r2SCAN run on GaZnIrCa (C2/m, no. 12) finished: G-modulus = 30.8 GPa, Young's modulus E = 81.0 GPa, Poisson's coefficient ν = 0.32, D_calc = 8.07 g/cm3, bulk modulus of elasticity = 72.3 GPa, Ranganathan–Ostoja-Starzewski anisotropy index = 1.3
r2SCAN+rVV10 run on IrBi3S6 (P21/m, no. 11) finished: shortest Ir–S distance = 2.34 angstrom, shortest Bi–S distance = 2.58 angstrom
r2SCAN run on Sn6InSr2 (Immm, no. 71) finished: imaginary part of the interband dielectric function at 3 eV = 17, imaginary part of the interband dielectric function at 5 eV = 4.2
r2SCAN run on Al6NiCa (P4/mmm, no. 123) finished: unscreened free-carrier plasma energy ħω_p = 5.25 eV, smallest principal Drude plasma energy ħω_p = 4.71 eV, lowest plasmon frequency = 14.69 eV, solar energy absorption of an opaque layer = 40 %, daylight transmittance of a 10 nm film = 18 %, hyperbolic bandwidth = 0.00 eV
r2SCAN+rVV10 run on Bi4Zr (I-42m, no. 121) finished: shortest Zr–Bi distance = 3.02 angstrom
r2SCAN run on In2Zn3Sc3 (Cmcm, no. 63) finished: 3d-projected local density of states at the Fermi level per eV per scandium atom = 1.29, 3d-projected local density of states at the Fermi level per eV per zinc atom = 0.017, 5s-projected local density of states at the Fermi level per eV per indium atom = 0.020, 5p-projected local density of states at the Fermi level per eV per indium atom = 0.33
r2SCAN run on AlZn3La2Ge4 (P-4m2, no. 115) finished: hyperbolic bandwidth = 0.05 eV, average interband contribution to Im(ε) in the 800–2500 nm range = 33
r2SCAN run on GaSi3C3N (Pm, no. 6) finished: G-modulus = 176 GPa, Young's modulus E = 418 GPa, Poisson's coefficient ν = 0.18, D_calc = 4.03 g/cm3, bulk modulus of elasticity = 221 GPa, Ranganathan–Ostoja-Starzewski anisotropy index = 0.17
r2SCAN run on Ca7GeN6 (Pbcn, no. 60) finished: m*h,a = 1.8 m₀, hole mass parallel to the c-axis = 7.1 m₀, m*h,b = 11 m₀
r2SCAN run on SnGe2O6 (C2/c) finished: compression modulus = 78 GPa
r2SCAN+rVV10 run on In2Sr2BaSb4 (C2/m, no. 12) finished: plasma frequency ωp = 1.04 eV, r.m.s. Fermi speed = 3.99 ×10⁵ m/s, resistivity–mean free path product (ρλ) = 194 ×10⁻¹⁶ Ω m², lowest Drude plasma frequency = 0.60 eV, max. plasma freq. = 1.22 eV, ρλ product along the best axis = 133 ×10⁻¹⁶ Ω m²
HSE06 run on Zr2ON2 (P1, no. 1) finished: theoretical bandgap energy = 2.79 eV